harmonic transition-state theory on optB88-vdW//rev-vdW-DF2 predicts that the reaction MoOCl4* → MoCl4* + O* on Si-terminated tetragonal MoSi2(112) precovered with 6.5 CH3 per nm² (1.24 nm² cell) (remark: the same calculation in rev-vdW-DF2 missed its lab check on clean surfaces' barriers; the layer has a lower arrangement that the search missed; the saddle has no imaginary mode on a rigid slab; the surface itself rearranges; the layer rearranges into a higher form than its reference, and a lower one may exist; may include a further rebuilding of the surface; any barrier to entering the layer is left out; may be too fast, as any rise to the separated fragments isn't counted) has a log10 γ (reaction probability per gas-phase collision with the surface, no blocking by the layer, 300 °C) of -3.1.

rev-vdW-DF2//r2SCAN+rVV10 predicts that the ligand transfer F* + SiCl2(CH3)2 → Cl* + SiFCl(CH3)2, which hands Cl to a top Pb atom (originally bonded to 7 F) on β-PbF2 (111) facet (1.35 nm² cell) (remark: r2SCAN+rVV10 missed its lab check on barriers; a barrierless path may exist; a lower path may exist; a more strongly bound state lies off this path) has an overall activation energy with desorption included, taken as the largest climb from any state to a later one of 0.28 eV.

PBEsol + Landauer transport predicts that Mg at the Σ3 (111)[1-10] symmetric tilt grain boundary (coherent twin) in fcc Cu (substituting for Cu, 3.01 solute atoms per nm²) (remark: the same calculation in r2SCAN missed its lab check on pure metals' clean boundaries; the solute hardly binds there; the solute's site lies off the boundary plane; may not be converged) has an excess specific resistance relative to the clean boundary of 0.0159 fΩ m², an area-specific resistance of 0.0426 fΩ m², a mean reflection coefficient for electrons of 4.53 % and a Landauer conductance per unit area of 1.064 ×10¹⁵ S/m².

ωB97M-V/C-PCM//B3LYP-D4 predicts that H3PO4-assisted H2O cleavage in water of the Si-O bond of the SiGe-oxide cluster model SiF3-OGe(OH)3 (3 further explicit waters, etchant at 1 mol/L, associative path) (remark: this method missed its lab check) has a Gibbs free energy of the fifth intermediate (adduct) relative to the separated reactants at 25 °C of 36.5 kJ/mol.

r2SCAN+rVV10//rev-vdW-DF2 predicts that adsorbed SiHCl3 → adsorbed SiHCl2 + adsorbed Cl on Co/Si-terminated CoSi(100) bearing 0.6 iPr-dad ligands per nm² (1.56 nm² cell, iPr-dad: 1,4-diisopropyl-1,4-diazabutadiene) (remark: not checked against measurements; the energy of spin polarization is rev-vdW-DF2's; the slab's lower magnetic state isn't used) has a Δ_rE for separately adsorbed species of -0.44 eV.

transition-state theory on rev-vdW-DF2//r2SCAN+rVV10 predicts that the reaction O-Fe(acac)2* + H2O → O-Fe(OH)(acac)* + Hacac (co-reactant's ligand exchange; following O-H* + Fe(acac)3 → O-Fe(acac)2* + Hacac; the grafted Fe is bonded to one O of the surface) on α-cristobalite SiO2(101) with single silanols (one OH per surface Si) at 4.9 per nm² (1.63 nm² cell) (remark: r2SCAN+rVV10 missed its lab check on barriers; a higher saddle may lie on the way; a lower path may exist; the products lie above the transition state) has a log10 k (s⁻¹) for barrier crossing from the adsorbed state, 300 °C of 5.8 and a log10 k (s⁻¹) for barrier crossing from the adsorbed state, 400 °C of 6.8.

ωB97X-D3(BJ) gives the gas-phase protolysis IrCp(CO)2 + HCl → IrCl(CO)2 + CpH an entropy of reaction at 298 K and 1 bar of 39.4 J/(mol K).

DFT-r2SCAN predicts that vanadium incorporated on the Al sublattice in α-Al2O3 (in its lowest form at each charge) (remark: not checked against measurements) has a relaxation volume at charge +1, Fermi level at the top of the valence band of 3.3 Å^3 and a relaxation volume ΔV_rel of the +1 charge state, Fermi energy at the conduction band edge of 11.3 Å^3.

HSE06 ΔSCF on r2SCAN+rVV10 geometries gives a C atom (bonded to 2 C and 2 Co) of intact adsorbed dicobalt hexacarbonyl tert-butylacetylene on fluorinated monoclinic HfO2(-111), with 18.3 F per nm² (coverage 0.76 per nm²) (remark: not checked against measurements; the surface is metastable, as it has a lower form; a bond of the surface opens; less sure, as electrons probably drifted into a level that the hole pulls down) a core-level C 1s binding-energy shift (relative to C bonded to 2 C and 2 Co in gaseous CCTBA) of 0.15 eV.

RPBE ΔSCF on r2SCAN+rVV10 geometries predicts that a C atom (in C4H12NSi; bonded to 3 H and N; one of 2 alike) of reacted SiMe3(NMe2) (split into C4H12NSi (on Ta), CH2 (on Ta) and H (on Ta)) on bare θ-TaN(0001), ending in Ta (coverage 1.12 per nm²) (remark: its lab check passed, but had no case like this; the surface is metastable, as it has a lower form; other products may be lower) has a BE(C 1s) relative to the Fermi edge with single-line experimental calibration of 285.59 eV.

r2SCAN+rVV10 predicts that the reaction Hf-O + H2 → Hf-H + H-O of one molecule with one Hf-O bond in amorphous Hf2Si2O5N2 (at one 2.17 Å bond picked as typical, with the attacked Hf bonded to 6 O and 1 N, and the leaving O to 1 Si and 2 Hf at angles of 98° and 121° to the bond, at the transition state) (remark: a learned potential made the glass; other bonds change too; the attacked bond doesn't fully break) has a net charge on the attacked Hf by Bader partitioning of 2.53 e, a QTAIM charge of the leaving O atom of -1.47 e, a Bader charge q of the attacking H from the incoming molecule of -0.53 e and a Bader charge of the transferred hydrogen of 0.55 e.

RPBE//rev-vdW-DF2 predicts that the reaction Ru(acac)* → Ru(CH3C(O)CHC(CH2)O)* + H* on Al/Ru-terminated RuAl(110) (acac: acetylacetonate) has an activation energy from the adsorbed reactant of 0.46 eV.

binary-encounter-Bethe (BEB) theory on G0W0 levels//ωB97X-D3(BJ) gives gaseous RuCpMe(CO)2 (name: dicarbonyl(cyclopentadienyl)(methyl)ruthenium) (remark: not checked against measurements) a peak total electron-impact ionisation cross-section of 27.4 Å² and an energy of the electron-impact ionisation cross-section maximum of 78 eV.

DFT-HSE06 predicts that Ir incorporated on the Al sublattice in 2H-AlN (charge +1, spin 1/2, about C1 symmetry, nucleus: Al with 4 N at 1.88 to 1.89 Å, 3.23 Å from the atom with the most spin) (remark: the isotropic part lacks core polarization) has an aluminum-27 A-tensor principal value closest to zero of 19.8 MHz, a principal ²⁷Al hyperfine coupling of second-largest magnitude of 20.1 MHz and an aluminum-27 A-tensor principal value with the largest magnitude of 26.2 MHz.

DFT-r2SCAN predicts that Ni impurity at the bcc Mo Σ5 (210)[001] symmetric tilt GB (substituting for Mo, 1.13 solute atoms per nm²) has a shortest Ni-Mo contact of 2.46 angstrom, a Bader charge on the nickel solute of -0.73 e and a change in grain boundary normal expansion with respect to the clean boundary of -0.06 angstrom.

r2SCAN with HSE06 band edges + a polaron self-interaction correction predicts that Be on Mg's site in rutile MgF2 (P42/mnm) has an E_ZPL (electron capture, initial charge +1) of 7.34 eV, a Franck–Condon shift for electron capture at charge +1 of 1.98 eV, a mean phonon energy ħω for electron capture at q = +1 of 56 meV, a lower bound on the Huang–Rhys factor S for electron capture in charge state +1 of 35.4, a classical electron capture barrier ΔE_b (initial charge +1) of 3.62 eV and a luminescence band width at 300 K for capture of an electron by the defect with charge +1 of 0.88 eV.

DFT-HSE06 predicts that Fe on Ga's site near the interface of amorphous Al2O3 on amorphous InGaZnO4 (0.4 Å into the amorphous InGaZnO4 from interface 2, at a site bonded to 5 O) (remark: one site in one model; shallow levels aren't counted) has an equilibrium trap charge state with E_F at E_v of a-InGaZnO4 of 1 e and an equilibrium charge state at E_F = E_C in a-InGaZnO4 of 0.00 e.

PBEsol on HSE06 geometries predicts that Cd incorporated on the Ga sublattice paired with Sc incorporated on the Ga sublattice in wurtzite GaN (charge 0, spin 1/2, about Cs symmetry, nucleus: Ga with 4 N at 1.94 to 1.95 Å, 4.37 Å from the atom with the most spin, mean of 2 alike) (remark: the isotropic part lacks core polarization) has an isotropic hf interaction constant a of ⁶⁹Ga of -9.77 MHz and an axial hyperfine coupling constant b of ⁶⁹Ga (with A∥ = a + 2b) of 0.76 MHz.

HSE06 ΔSCF on r2SCAN+rVV10 geometries predicts that an F atom (bonded to N; one of 3 alike) of intact adsorbed NF3 on bare anatase TiO2(101) (coverage 0.86 per nm²) (remark: its lab check passed, but had no case like this; at best metastable, as a reacted form is lower; less sure, as electrons probably drifted into a level that the hole pulls down) has a F 1s binding energy (referenced to the vacuum level of the adsorbate-free surface, calibrated to one measured line) of 694.16 eV.

harmonic transition-state theory on rev-vdW-DF2 predicts that SiH2Cl2(ads) → SiHCl2(ads) + H(ads) on NiSi2(111) (Si termination, Ni precoverage 15.6 nm⁻²) (1.15 nm² cell) (remark: this method missed its lab check on clean surfaces' barriers; an adsorbed state may be short-lived; it may split as it lands) has a log10 of the forward rate constant in s⁻¹ at 200 °C of 12.0, a log10 of the forward rate constant in s⁻¹ at 300 °C of 12.3 and a log10 of the forward rate constant in s⁻¹ at 400 °C of 12.5.

ωB97X-D3(BJ) predicts that CoCl2 + CH4 → CoH(CH3)Cl2 (gas phase, oxidative addition) has a ΔS‡(298 K, 1 bar) relative to separated reactants on the doublet surface of -123.7 J/(mol K) and a zero-point energy correction to the activation enthalpy from separated reactants (doublet pathway) of -5.3 kJ/mol.

ωB97M-V without VV10//ωB97X-D3(BJ) gives gaseous Se(OiPr)2 (name: diisopropoxoselenium) a permanent electric dipole moment of 0.49 D.

DFT-r2SCAN gives an O atom (bonded to 2 Ga and 1 Zn; 3.22 Å from the defect) at interstitial H (charge -1; as a hydroxyl; nearest metals In at 2.6 Å, Ga at 2.6 Å, In at 2.6 Å, In at 2.6 Å and Ga at 2.9 Å) in amorphous phase of In-Ga-Zn-O with 3:2:1 cation stoichiometry (remark: not checked against measurements; a learned potential made the glass; it may ionize in a larger cell; metals trap two of the electrons, and in HSE06 such forms are almost never as stable as charge +1; without the cell's charged background, about 0.2 eV higher per unit of positive charge; with the core hole its sign may differ) an O 1s binding energy shift without final-state effects, relative to the O average in the defect-free film of 0.19 eV and a change in the atom's initial-state O 1s binding energy on introducing the defect of -0.14 eV.

LAK with a full core hole on r2SCAN geometries predicts that an O atom (neighbours Zn at 1.99 Å (which has 4 O), In at 2.12 Å (5 O), In at 2.21 Å (5 O), In at 2.25 Å (6 O)) in amorphous In-Ga-Zn oxide (In:Ga:Zn = 2:2:1) (defect-free, quenched sample 5, 1 eV broadening, energy scale calibrated to ZnO's measured peak) (remark: such values missed their lab check; a learned potential made the glass) has an O K-edge XANES onset energy at σ = 0.25 Mb of 531.91 eV, a center of gravity of the O K-edge absorption from 528 to 548 eV of 538.03 eV, an O K-edge XAS peak position (1st of 3 peaks) of 533.5 eV, a photon energy of O K-edge absorption peak 2 of 3 of 536.7 eV and an energy of the 3rd of 3 peaks in the O K-edge XAS spectrum of 540.1 eV.

r2SCAN+rVV10 predicts that the band of the symmetric C-H stretch of CH2 bonded to C and Ru (2 modes per cell) at the reacting site after the step Ru(dmbd)(CO)3 → Ru(dmbd)(CO)2* + CO* (dmbd = 2,3-dimethylbutadiene) on clean (110) surface of tungsten (1.1 nm² cell) (remark: not checked against measurements; the product may have lower forms) has a surface-normal component of the infrared intensity per cell of 7.0 km/mol.

rev-vdW-DF2 predicts that the band of the rock of CH2 bonded to C and N (mixed with the rock of CH3 bonded to C; the higher in wavenumber of 2 such; one mode per cell) at the reacting site before the step O-H* + O-SiH2(NEt2)* → (O)2SiH2* + HNEt2 (earlier: SiH2(NEt2)2 binds at O-H and loses NEt2 as HNEt2) on a-InGaZnO4 terminated by OH at an areal density of 6.9 nm⁻² (1.2 nm² cell) (remark: such values missed their lab check in r2SCAN+rVV10; one small patch, and a learned potential made the glass) has a harmonic frequency ω of 1187 cm^-1.

PBE0-D3(BJ)//ωB97X-D3(BJ) gives the reaction of SiClI(CH3)2 with HI to form SiClI2CH3 and CH4 in the gas phase (remark: the same calculation in ωB97M-V missed its lab check on activation energies) an activation enthalpy ΔH‡ at 298 K for the singlet pathway from isolated reactants of 164.3 kJ/mol.

PBE0-D3(BJ)/SMD//B3LYP-D4 predicts that the aqueous cleavage of the Si-O bond of SiF-O at a corner of the prism Si6O9, on the edge between its two triangles, whose other corners bear H (a cluster model of SiO2) by HF with H3O⁺ (3 further explicit waters, etchant at 1 mol/L, its parts already together, associative path) (remark: this method missed its lab check; the change with temperature is unreliable) has a log10 of the reaction rate per bond in 1/s from the Eyring equation at 80 °C with the preassociated etchant complex at 1 M of 1.1.

r2SCAN with semicore states gives an O atom (bonded to 1 In, 1 Ga and 2 Zn at 1.88 to 2.39 Å) in amorphous phase of In-Ga-Zn-O with 4:1:1 cation stoichiometry (defect-free, quenched sample 7) (remark: such values missed their lab check; a learned potential made the glass) a ¹⁷O C_Q of 2.50 MHz.

r2SCAN on r2SCAN+rVV10 geometries gives a surface Zn atom (bonded to 3 O, and to I of the adsorbate; 1.4 Å below the adsorbate-free surface's top heavy atom) beside the adsorbed product of the step O-H* + SnI4 → O-SnI3* + HI on hydroxylated wurtzite ZnO(0001), with 5.6 bridging OH per nm² (coverage 0.92 per nm²) (remark: the slab has an unscreened polarization field; the product may have lower forms) a ground-state Bader charge of Zn of 1.19 e and a Bader atomic charge q(Zn) in the core-hole final state, hole charge counted of 1.73 e.

r2SCAN ΔSCF gives an O atom (neighbours Ga at 1.84 Å (which has 4 O), Ga at 1.86 Å (4 O), Ga at 1.99 Å (4 O); H at 2.28 Å; 2.28 Å from the defect) at an O vacancy holding one H (charge +1; as H on metal; the missing O was bonded to 3 Ga; nearest metals Ga at 1.7 Å, Ga at 1.9 Å, Ga at 2.2 Å, In at 3.2 Å and Ga at 3.7 Å) in amorphous InGaO_x (In/Ga = 1/2) (remark: not checked against measurements; a learned potential made the glass; includes a lasting rearrangement of the glass; without the cell's charged background, about 0.2 eV higher per unit of positive charge) an O 1s chemical shift in binding energy, referenced to the average of all O sites in the defect-free film of 0.56 eV.

DFT-r2SCAN gives F incorporated on the O sublattice paired with N incorporated on the O sublattice in bixbyite O3Sc2 (charge -1, C1 symmetry, local vibrational mode: the only one, mainly a stretch of Sc-N) (remark: may lie within the host's longitudinal optical band) a fractional contribution of the defect's nitrogen atom to the kinetic energy of the mode of 0.59, a mode KE fraction on one Sc (2.02 Å from defect N) of 0.04 and an angular deviation from ⟨111⟩ of the motion of the nitrogen atom in the defect of 13 degrees.